Calculated properties

A two-dimensional crystal of AuAsTe [Pca2₁] (1L nanosheet) was studied in optB88-vdW (remark: doubtful: it includes the strain energy of another functional's geometry), where its E_f equals 0.13 eV/atom.
A neutral ruthenium vacancy defect in Nb₆RuAu [Pm3̄] (supercell size: 32 atoms, reference: pure elements) was studied in r2SCAN meta-GGA, where its formation energy E_f equals 4.56 eV.
Niobium-site tellurium in cubic pyrochlore Ca₂Nb₂O₇ (site fraction 1/8) was studied in HSE06 hybrid DFT, where its computed widest gap in the density of states around EF equals 1.193 eV, its computed occupied-unoccupied gap equals 0.545 eV, its total magnetic moment per cell equals 1 Bohr magnetons and its maximum local spin moment equals 0.173 Bohr magnetons. As measured, undoped Ca2Nb2O7 (phase not stated) has a band gap of 4.3 eV (powder).
Neutral tellurium on the sulfur site (site 1 of 4) in HfSnS₂Te₂ [P3m1] (36-atom simulation cell) was studied in rVV10, where its mean outward NN displacement Δr around the defect equals 0.136 angstrom and its largest host-atom relaxation distance equals 0.152 angstrom.
a (101)-oriented Ba₄SrZn₅ surface [P4/mmm] (11.6 Å thick film) was studied in MS1 (remark: doubtful: it includes the strain energy of another functional's geometry), where its surface energy per unit area equals 0.60 J m-2.
Within DFT (PBEsol), a neutral tellurium vacancy defect (site 1 of 2) in La₆GeP₂Te₃ [P1̄] (36-atom simulation cell) is found to have an electronic density of states near the Fermi level (within about 0.4 eV) of 0.471 states/eV per atom.
Within HSE06 hybrid DFT, InMnF₃ [Ama2] (remark: not the ground state) is found to have a computed energy band gap of 2.99 eV.
Within DFT (PBEsol), MnCo₂Ni₅ [Fmm2] is found to have an atomic volume of 10.6 Å3/atom.
Within PBEsol+DMFT, magnesium-site vanadium in antifluorite Mg₂Ge (site fraction 1/32) is found to have a max. long-lived d moment (PM state) of 3.873 Bohr magnetons and a largest unscreened (instantaneous) d-shell local moment of 4.038 Bohr magnetons.
Within r2SCAN+SOC, a (100)-oriented Pu₂Pt₂In surface [P4/mbm] (3.8 Å thick film) (remark: not the ground state) is found to have a WF of 2.75 eV.
Within PET-MAD-S 1.6+D3(BJ) (machine-learned potential), a two-dimensional crystal of As₂O₃ [C2] (3 ML) is found to have a cleavage energy of 0.23 J m-2.
A neutral Nb vacancy in Hf2NbMo3 [R-3m] (24-atom cell, from the pure elements) was studied in MACE-MPA-0 (machine-learned potential), where its formation energy E_f equals 2.66 eV.
Within r2SCAN+rVV10, a (100)-oriented BaCaSi surface [Pnma] (8.4 Å thick film) is found to have a surface energy per unit area of 1.03 J m-2.
Tantalum-site hafnium (14-fold site) in Ta₃W₂Mo₄ [P3̄m1] (site fraction 1/12) was studied in r2SCAN meta-GGA, where its electronic density of states near the Fermi level (within about 0.4 eV) equals 0.512 states/eV per atom.
Potassium-site cesium in RbK₂I₃ [Immm] (site fraction 1/10) was studied in r2SCAN meta-GGA, where its unit cell dimension a equals 5.120 angstrom, its b equals 7.253 angstrom, its lattice constant c equals 15.38 angstrom, its avg. dopant–NN distance (6 neighbors) equals 3.776 angstrom and its change in average atomic volume equals 1.997 %.
Fe₈Co₂Pd₄CuNi [I4/mmm] was studied in r2SCAN meta-GGA, where its magnetic moment equals 1.79 μB/atom.